Calculated properties

r²SCAN gives a Ga atom (bonded to 4 O; 3.62 Å from the defect) at interstitial H (charge +1; as a hydroxyl; nearest metals Ga at 2.4 Å, Zn at 2.6 Å, Ga at 2.6 Å, In at 2.7 Å and In at 2.7 Å) in InGaZnO$_{4}$ (amorphous, quench rate = 270 K/ps) (remark: not checked against measurements; a learned potential made the glass; without the cell's charged background, about 0.2 eV higher per unit of positive charge; with the core hole its sign may differ) an initial-state Ga 1s core-level shift (CLS) from the mean Ga binding energy in the defect-free film of 0.01 eV and an initial-state Ga 1s core-level binding energy shift relative to the same atom in the defect-free structure of 0.01 eV.